1. Sc3CoGa3Ge2 (P-62m), -0.75% uniaxial strain along [1-100]: AM05 density of states within about 0.2 eV of the Fermi energy 0.314 states/eV per atom